crystal	space group	theory	net magnetization [Bohr magnetons per atom]
tetragonal Li4GeS4	#137	r2SCAN meta-GGA	0.00